First-principles data

α-GaN, Sc dopant on a Ga site next to a N self-interstitial, charge +1, spin 1, about Cs symmetry, nucleus: Ga with 4 N at 1.90 to 1.98 Å, 2.71 Å from the atom with the most spin, mean of 2 alike
functional: DFT-HSE06
quadrupole coupling eQVzz/h of ⁶⁹Ga: 46.6 MHz
field-gradient asymmetry η: 0.20
net spin on the atom (in its Voronoi cell): 0.036 electrons
net s spin on the atom (in its PAW sphere): 0.007 electrons
net p spin on the atom (in its PAW sphere): 0.028 electrons
net d spin on the atom (in its PAW sphere): 0.012 electrons